Simulation summary

PBE gives rhombohedral K2LiAlH6 in R-3m a net magnetic moment μ of 0.00 μB/atom.
r²SCAN gives orthorhombic V3Ru2Ir4Ga3 in Imm2 a formation energy of -0.50 eV atom⁻¹.